Calculated properties

When CaAlON (P3m1) is calculated with r2SCAN, the volume is 12.3 Å³/atom. When BeAg2SiSe4 (I-4, tetragonal) (donors: 10, acceptors: 10, bias: 0.3) is calculated with HSE06 with spin-orbit coupling, on the junction's k-mesh, the computed SOC-included band gap of the junction's host crystal is 2.39 eV. We ran r²SCAN, with independent particles on CoMnP4 (P2_12_12, orthorhombic) and found that its extinction coefficient κ of the film at a wavelength of 365 nm is 2.59 and its Re(ñ) of the film at 365 nm is 4.47. When Au8MgK6 (Immm, orthorhombic) is calculated with r²SCAN+rVV10, the ΔEf is -0.30 eV atom⁻¹. We ran Boltzmann equation in the hybrid HSE06 on CoAlB2O6 (R-3, rhombohedral) (temperature: 300) and found that its orientationally averaged κph at room temperature from the BTE with HSE06 force constants is 46.23 W m⁻¹ K⁻¹, its lowest principal lattice thermal conductivity (LTC) at room temperature from an HSE06 phonon BTE calculation is 39.67 W m⁻¹ K⁻¹, its κL anisotropy (max/min) at room temperature from the HSE06 phonon BTE is 1.25, its mean relative phonon linewidth at room temperature (BTE, HSE06) is 0.52 % and its relative coherence contribution to the lattice thermal conductivity at room temperature (BTE, HSE06) is 0.65 %. We ran r2SCAN on the Al2Co4MnSc (01-18) surface (R-3m, rhombohedral) and found that its γ_surf is 2.12 J/m2. We ran r2SCAN on Mg2GeSe4 (Pnma) and found that its ΔEf is -0.99 eV atom⁻¹. We ran Boltzmann equation in PBEsol on α-Al2O3 (temperature: 300) and found that its isotropic average of κph at room temperature from the Peierls-Boltzmann equation at the PBEsol level is 34.68 W m⁻¹ K⁻¹, its lattice thermal conductivity along the least conductive direction at room temperature (BTE, PBEsol) is 33.69 W m⁻¹ K⁻¹, its max/min anisotropy ratio of κ_lat at room temperature from Boltzmann transport calculations using the PBEsol functional is 1.09, its mean relative phonon linewidth at room temperature (BTE, PBEsol) is 0.75 % and its κC/(κP + κC) at room temperature (PBEsol phonon BTE) is 1.85 %. In experiments on Al2O3 (R-3c), the thermal conductivity is 29 W/(m K) (density 3800 kg/m3).